Calculated properties

Q: What does r2SCAN give for a (010)-oriented surface of Ag4Al3 intermetallic (Cm) (t_film = 7.4 Å)?
A: The computed energy band gap is 0.00 eV.

Task: estimate the HSE06 result for a (010)-oriented surface of BiSbSe5Sn2 (Cm) (t_film = 8.8 Å).
Answer: computed smallest direct gap 0.881 eV

Q: What does EV93 give for a sheet of MgTeMoO6 (P21212) (1 layer)?
A: The hole effective mass (harmonic mean over directions) is 2.737 mₑ.

Task: estimate the PBEsol result for MnGa3 intermetallic (P42/mnm).
Answer: a-axis lattice constant 6.151 Å and c-axis length 6.728 Å

Q: What does PBEsol give for a neutral missing Sn atom (site 1 of 4) in Ge2SSn4Te5 (P3m1) (supercell size: 36 atoms, reference: pure elements)?
A: The formation enthalpy is 0.66 eV.

Task: estimate the rVV10 result for ScInSnF6 (scandium indium tin fluoride) (P3).
Answer: C13 10.58 GPa, C33 15.69 GPa, C44 12.99 GPa and polycrystalline Poisson's ratio ν (Hill average) 0.277

Q: What does PBEsol give for TiNi2CuAl2 intermetallic (Amm2)?
A: The heat of formation is -0.43 eV/atom.

Q: What does HSE06 give for the (10-10) surface of Zn3Se2Te (P63mc) (7.1 Å film)?
A: The ionization potential is 5.73 eV.